Simulation summary

DFT (r2SCAN) predicts that a neutral Ca vacancy (V_Ca) in Ca2 S6 Y3 (space group C2/m, #12) (33-atom cell, from the pure elements) has a formation energy E_f of 2.37 eV.
DFT (r2SCAN) predicts that the (10-10) surface of Y2PdAs2 (space group P63mc) (7.4 Å film) has a surface energy σ of 1.56 J m⁻².
hybrid DFT (HSE06) gives a thin film exposing the (11-20) face of As1 Au1 Bi2 (about 10 Å thick (on the ordered crystal's own axes), with Cu for the outermost Au) (remark: doubtful) an average DOS within approximately ±0.2 eV of the Fermi level of 0.354 states/eV per atom.
DFT (r2SCAN) gives Ir substituting for Sr (Ir_Sr) in O3 Sn1 Sr1 (space group Imma, #74) (1 in 8) a lattice constant a of 5.733 Å, a lattice constant b of 8.016 Å, a c-axis length of 5.725 Å, a mean dopant-site bond length (CN = 5) of 2.369 Å and a relative change in mean atomic volume of -0.818 %.
r2SCAN+D3(BJ) predicts that a two-dimensional (2D) nanosheet of Mo1 S2 Te2 W1 (space group P2/m, #10) (3 layers) (remark: doubtful) has a valence band maximum below the vacuum level of 3.79 eV.
DFT (PBEsol) gives a (1 1 0) slab of Ag5 Se1 Te2 (space group C2/c, #15) (8.7 Å film) a WF of 5.14 eV.
DFT (r2SCAN) gives Al1 Cr1 Fe1 W1 (space group F-43m, #216) a lattice constant a of 5.891 Å.
DFT (r2SCAN) predicts that a neutral Ni vacancy (V_Ni) (site 2 of 2) in Ag2 Al9 Cu2 Ni2 (space group P3m1, #156) (45-atom cell) has an average DOS within approximately ±0.4 eV of the Fermi level of 0.226 states/eV per atom.
DFT (r2SCAN) predicts that vanadium substituting for Ta in M-GdTaO4 (1 in 4) has a cell spin magnetic moment of 28 μ_B and a largest on-site spin moment of 6.751 μ_B.
DFT (r2SCAN) predicts that RuCoAg2 (space group P-3m1) has a lattice constant a of 2.730 Å and a c-axis length of 18.47 Å.
DFT (PBEsol) gives Ag2 Al1 Br6 Cl2 Ga1 (space group P1, #1) a calculated Eg of 2.78 eV.
r2SCAN+SOC gives As1 Pt1 Sb1 (space group P21/c, #14) (remark: doubtful: it includes the strain energy of another functional's geometry) a formation energy of -0.51 eV/atom.